First-principles data

* Ta$_{2}$VCo$_{2}$Ni (C2/m): optB88-vdW (remark: doubtful: it includes the strain energy of another functional's geometry) formation energy per atom -0.26 eV/atom
* Ti$_{5}$W (P-1): HSE06 formation energy per atom 0.05 eV/atom